[DFT (r2SCAN)] D023 ZrAl3 (I4/mmm): elastic shear modulus = 91 GPa, modulus of elasticity = 214 GPa [experiment: Young's modulus 196 GPa (tetragonal)]
[DFT (r2SCAN)] Mn2Co5Sn (Amm2, orthorhombic): ρ = 8.65 g/cm3, energy above the convex hull of competing phases = 53 meV atom⁻¹, cohesive energy (E_coh) = 4.24 eV/atom, density of states at the Fermi level = 0.21 per eV per atom
[DFT (r2SCAN)] Mg2NbN3 (C2/m, monoclinic): heat of formation = -1.22 eV/atom
[DFT (r2SCAN)] MnGaB (I4/mmm, tetragonal): heat of formation = -0.05 eV/atom
[r2SCAN+U] dititanium trioxide (Pbcn, orthorhombic): stabilization energy of the best altermagnetic state over the best non-altermagnetic state = -6.7 meV per magnetic atom
[G0W0 from r2SCAN] Li(CF4)3(PF6) (P-1): smallest direct bandgap in single-shot GW (G₀W₀) with spin–orbit effects = 14.03 eV, lowest direct bandgap relative to the fundamental bandgap (one-shot GW with spin-orbit interaction) = 0.00 eV
[r2SCAN+U] Cu2Sc2O5 (P2_1/m, monoclinic): theoretical min. direct gap = 1.03 eV
[r2SCAN+rVV10] MgCr2Te4 (Fd-3m): ρ = 5.48 g/cm3, energy above the convex hull of competing phases = 16 meV atom⁻¹, cohesive energy (E_coh) = 3.36 eV/atom
[DFT (r2SCAN)] Sr3Ca3Ti2Ge4O18 (P1, triclinic): heat of formation = -2.79 eV/atom
[r2SCAN+rVV10] AuNbSe4 (P2/m, monoclinic): ρ = 6.82 g/cm3, energy above the convex hull of competing phases = 93 meV atom⁻¹, cohesive energy (E_coh) = 4.04 eV/atom, density of states at the Fermi level = 0.16 per eV per atom
[r2SCAN+rVV10] barium dicarbide (P4_2/mnm, tetragonal): ρ = 3.66 g/cm3, energy above the convex hull of competing phases = 130 meV atom⁻¹, cohesive energy (E_coh) = 5.90 eV/atom [experiment: BaC2 (tetragonal, I4/mmm): density 3.895 g/cm³ (X-ray)]
[r2SCAN+rVV10] MgPdInSb3 (P2_1, monoclinic): heat of formation = -0.23 eV/atom
[DFT (r2SCAN)] TaV2C2 (C2/m): ρ = 9.18 g/cm3, energy above the convex hull of competing phases = 27 meV atom⁻¹, cohesive energy (E_coh) = 7.14 eV/atom, density of states at the Fermi level = 0.42 per eV per atom
[DFT (r2SCAN)] triiron silicide (Pm-3n, cubic): magnetic moment per atom = 1.90 μB/atom [experiment: Fe3Si (D0_3, Fm-3m): saturation moment per atom 1.27 μB (6.5 K, bulk, prepared at 800 C)]
[DFT (r2SCAN)] Fe2ZnAl (I4/mmm, tetragonal): average volume per atom = 12.7 Å^3/atom
[r2SCAN+U] Mn6GeO8 (I-4, tetragonal): average volume per atom = 12.3 Å^3/atom